DFT results

formula & space group & system & functional & remark & result \\
\hline
Zr$_{6}$Ni$_{16}$Ge$_{7}$ & Fm$\bar{3}$m, no. 225 & interstitial hydrogen atom & r2SCAN meta-GGA & in a cell of 29 atoms & single-atom hydrogen binding energy in the host 0.76 eV; relaxation volume of one H interstitial 0.3 Å3 \\
W$_{3}$CrTc$_{8}$Si$_{4}$ & Pm$\bar{3}$m, no. 221 & interstitial hydrogen atom & r2SCAN meta-GGA & - & single-atom hydrogen binding energy in the host -0.62 eV; relaxation volume of one H interstitial 2.3 Å3; change in total magnetic moment of the cell on adding one H atom 0.02 μ_B \\